Computed values

Crystal & Case & Theory & Remark & Result \\
\hline
gaseous CHI2 & name: diiodomethyl radical & binary-encounter-Bethe (BEB) theory on G0W0 levels//ωB97X-D3(BJ) & this method missed its lab check & maximum total electron-impact ionization cross section 13.5 Å² \\
gaseous FeCpCl(CO)2 & name: dicarbonylchloro(cyclopentadienyl)iron & binary-encounter-Bethe (BEB) theory on G0W0 levels//ωB97X-D3(BJ) & not checked against measurements & maximum total electron-impact ionization cross section 24.3 Å²; peak position of the electron-impact ionization cross section 86 eV \\
gaseous NBr3 & name: nitrogen tribromide & binary-encounter-Bethe (BEB) theory on Hartree-Fock orbitals with an ωB97M-V threshold & this method missed its lab check & maximum total electron-impact ionization cross section 13.2 Å² \\
gaseous Ir(NO) & name: nitrosyliridium & binary-encounter-Bethe (BEB) theory on G0W0 levels//ωB97X-D3(BJ) & not checked against measurements & maximum total electron-impact ionization cross section 11.3 Å²; peak position of the electron-impact ionization cross section 72 eV \\
gaseous SiH3I & name: iodosilane & binary-encounter-Bethe (BEB) theory on Hartree-Fock orbitals with an ωB97M-V threshold & this method missed its lab check & maximum total electron-impact ionization cross section 9.89 Å² \\
gaseous SO2Cl & name: chlorodioxosulfur & binary-encounter-Bethe (BEB) theory on Hartree-Fock orbitals with an ωB97M-V threshold & this method missed its lab check & maximum total electron-impact ionization cross section 7.56 Å² \\
gaseous NbO(NH2)3 & name: triamidooxoniobium & binary-encounter-Bethe (BEB) theory on G0W0 levels//ωB97X-D3(BJ) & not checked against measurements; a structure keeps a stray imaginary mode & maximum total electron-impact ionization cross section 15.3 Å²; peak position of the electron-impact ionization cross section 79 eV \\
gaseous BCl2(OSiH3) & name: dichloro(siloxy)borane & binary-encounter-Bethe (BEB) theory on G0W0 levels//ωB97X-D3(BJ) & this method missed its lab check & maximum total electron-impact ionization cross section 13.7 Å² \\
gaseous GaMe2(NEtMe) & name: (ethylmethylamido)dimethylgallium & binary-encounter-Bethe (BEB) theory on Hartree-Fock orbitals with an ωB97M-V threshold & this method missed its lab check & maximum total electron-impact ionization cross section 19.4 Å² \\
gaseous GeHCl2 & name: dichlorogermyl radical & binary-encounter-Bethe (BEB) theory on G0W0 levels//ωB97X-D3(BJ) & this method missed its lab check & maximum total electron-impact ionization cross section 10.8 Å² \\
gaseous Nb(O)HEt2 & name: diethylhydridooxoniobium & binary-encounter-Bethe (BEB) theory on G0W0 levels//ωB97X-D3(BJ) & not checked against measurements & maximum total electron-impact ionization cross section 19.6 Å²; peak position of the electron-impact ionization cross section 73 eV \\
gaseous GeH2(OH) & name: dihydrido(hydroxo)germanium & binary-encounter-Bethe (BEB) theory on G0W0 levels//ωB97X-D3(BJ) & this method missed its lab check & maximum total electron-impact ionization cross section 6.36 Å² \\
gaseous GeCl(OMe) & name: chloro(methoxo)germanium & binary-encounter-Bethe (BEB) theory on Hartree-Fock orbitals with an ωB97M-V threshold & this method missed its lab check & maximum total electron-impact ionization cross section 10.5 Å² \\
gaseous MoCl & name: molybdenum monochloride & binary-encounter-Bethe (BEB) theory on G0W0 levels//ωB97X-D3(BJ) & not checked against measurements & maximum total electron-impact ionization cross section 10.6 Å²; peak position of the electron-impact ionization cross section 62 eV \\
gaseous SiF3(OSiMe3) & name: trifluoro(trimethylsiloxy)silane & binary-encounter-Bethe (BEB) theory on G0W0 levels//ωB97X-D3(BJ) & this method missed its lab check & maximum total electron-impact ionization cross section 18.7 Å² \\
gaseous Mo(EtCp)(NO) & name: (ethylcyclopentadienyl)(nitrosyl)molybdenum & binary-encounter-Bethe (BEB) theory on G0W0 levels//ωB97X-D3(BJ) & not checked against measurements; a ground state's spin is unsure & maximum total electron-impact ionization cross section 28.1 Å²; peak position of the electron-impact ionization cross section 72 eV \\
gaseous B(iPr)Cl2 & name: dichloro(isopropyl)borane & binary-encounter-Bethe (BEB) theory on Hartree-Fock orbitals with an ωB97M-V threshold & this method missed its lab check & maximum total electron-impact ionization cross section 15.5 Å² \\
gaseous As(OEt)2 & name: diethoxoarsenic & binary-encounter-Bethe (BEB) theory on Hartree-Fock orbitals with an ωB97M-V threshold & this method missed its lab check & maximum total electron-impact ionization cross section 16.8 Å² \\
gaseous SiF3(OtBu) & name: (tert-butoxy)trifluorosilane & binary-encounter-Bethe (BEB) theory on G0W0 levels//ωB97X-D3(BJ) & this method missed its lab check & maximum total electron-impact ionization cross section 17.6 Å² \\
gaseous CaI & name: calcium monoiodide & binary-encounter-Bethe (BEB) theory on G0W0 levels//ωB97X-D3(BJ) & this method missed its lab check & maximum total electron-impact ionization cross section 11.4 Å² \\
gaseous Co(OAc)2 & name: bis(acetato)cobalt & binary-encounter-Bethe (BEB) theory on G0W0 levels//ωB97X-D3(BJ) & not checked against measurements & maximum total electron-impact ionization cross section 18.5 Å²; peak position of the electron-impact ionization cross section 95 eV \\
gaseous MoH4 & name: molybdenum tetrahydride & binary-encounter-Bethe (BEB) theory on G0W0 levels//ωB97X-D3(BJ) & not checked against measurements & maximum total electron-impact ionization cross section 7.74 Å²; peak position of the electron-impact ionization cross section 64 eV \\
gaseous MgH(NMe2) & name: (dimethylamido)hydridomagnesium & binary-encounter-Bethe (BEB) theory on Hartree-Fock orbitals with an ωB97M-V threshold & this method missed its lab check & maximum total electron-impact ionization cross section 11.6 Å² \\
gaseous SiH2(NH2)2 & name: diaminosilane & binary-encounter-Bethe (BEB) theory on G0W0 levels//ωB97X-D3(BJ) & this method missed its lab check & maximum total electron-impact ionization cross section 9.62 Å² \\
gaseous TeH(OEt) & name: ethoxohydridotellurium & binary-encounter-Bethe (BEB) theory on Hartree-Fock orbitals with an ωB97M-V threshold & this method missed its lab check & maximum total electron-impact ionization cross section 11.9 Å² \\
gaseous SiF(OMe) & name: fluoro(methoxo)silicon & binary-encounter-Bethe (BEB) theory on G0W0 levels//ωB97X-D3(BJ) & this method missed its lab check & maximum total electron-impact ionization cross section 8.65 Å² \\
gaseous YCl2I & name: dichloroiodoyttrium & binary-encounter-Bethe (BEB) theory on G0W0 levels//ωB97X-D3(BJ) & not checked against measurements & maximum total electron-impact ionization cross section 16.7 Å²; peak position of the electron-impact ionization cross section 62 eV \\
gaseous ZrCl3(acac) & name: (acetylacetonato)trichlorozirconium & binary-encounter-Bethe (BEB) theory on G0W0 levels//ωB97X-D3(BJ) & not checked against measurements & maximum total electron-impact ionization cross section 29.7 Å²; peak position of the electron-impact ionization cross section 74 eV \\
gaseous AsCl2(NiPr2) & name: dichloro(diisopropylamino)arsine & binary-encounter-Bethe (BEB) theory on Hartree-Fock orbitals with an ωB97M-V threshold & this method missed its lab check & maximum total electron-impact ionization cross section 26.9 Å² \\
gaseous WOCl2 & name: dichlorooxotungsten & binary-encounter-Bethe (BEB) theory on G0W0 levels//ωB97X-D3(BJ) & not checked against measurements; a ground state's spin is unsure & maximum total electron-impact ionization cross section 12.9 Å²; peak position of the electron-impact ionization cross section 74 eV \\
gaseous SnMe2(NMe2) & name: (dimethylamido)dimethyltin & binary-encounter-Bethe (BEB) theory on Hartree-Fock orbitals with an ωB97M-V threshold & this method missed its lab check & maximum total electron-impact ionization cross section 18.0 Å² \\
gaseous BH2(NHtBu) & name: (tert-butylamino)borane & binary-encounter-Bethe (BEB) theory on Hartree-Fock orbitals with an ωB97M-V threshold & this method missed its lab check & maximum total electron-impact ionization cross section 15.0 Å² \\